Computed values

At the DFT-r2SCAN level, BaLuFe4O7 (P21) shows a mean field temperature of 367 K. According to r²SCAN+U, BiFeO3 (R-3) has a mean field temperature of 32 K. According to DFT-r2SCAN, BiFe2GaO6 (C2/c) has a mean field temperature of 704 K, a Curie Weiss temperature of -703 K, a magnon bandwidth of 78 meV, a fastest magnon speed of 35 km/s and a slowest magnon speed of 6.6 km/s. At the DFT-r2SCAN level, MnSnRuO6 (P4_2nm) shows a mean field temperature of 334 K, a magnon bandwidth of 89 meV, a spin wave stiffness of 637 meV Å² and an exchange stiffness of 2.6 pJ/m. At the DFT-r2SCAN level, TlV5Se8 (Cm) shows a mean field temperature of 664 K and a Curie Weiss temperature of 585 K. According to DFT-r2SCAN, CuMnRhO6 (C2/c) has a mean field temperature of 260 K. At the DFT-r2SCAN level, Ba4Mn3HfO12 (R-3m) shows a mean field temperature of 172 K and a Curie Weiss temperature of -199 K. At the DFT-r2SCAN level, NbV2Mn3 (P4/mmm) (remark: may be wrong, to judge by measurements) shows a mean field temperature of 3580 K and a Curie Weiss temperature of -5080 K. According to DFT-r2SCAN, V(CN2)F (Cmcm) has a mean field temperature of 411 K and a Curie Weiss temperature of -217 K. At the DFT-r2SCAN level, FeAu2InO6 (C2/c) shows a mean field temperature of 323 K, a Curie Weiss temperature of -309 K, a magnon bandwidth of 35 meV and a fastest magnon speed of 15 km/s. According to DFT-r2SCAN, Na2Tc3O7 (P-1) has a mean field temperature of 800 K, a Curie Weiss temperature of -705 K, a magnon bandwidth of 282 meV and a fastest magnon speed of 59 km/s. At the DFT-r2SCAN level, Sr3Fe2TiO9 (P4/mmm) shows a mean field temperature of 762 K and a Curie Weiss temperature of 762 K. At the DFT-r2SCAN level, Y3BeCrS7 (P6_3) shows a mean field temperature of 200 K and a Curie Weiss temperature of -172 K. At the DFT-r2SCAN level, FrCoO2 (Cmcm) shows a mean field temperature of 372 K, a Curie Weiss temperature of -366 K, a magnon bandwidth of 104 meV, a fastest magnon speed of 43 km/s and a slowest magnon speed of 1.6 km/s. At the DFT-r2SCAN level, LiAg3Ru2O6 (C2/m) shows a mean field temperature of 297 K, a Curie Weiss temperature of 297 K, a spin wave stiffness of 152 meV Å² and an exchange stiffness of 1.7 pJ/m. According to DFT-r2SCAN, NaV3Br8 (R-3m) has a mean field temperature of 129 K, a Curie Weiss temperature of 129 K, a magnon bandwidth of 37 meV, a spin wave stiffness of 80 meV Å² and an exchange stiffness of 0.81 pJ/m.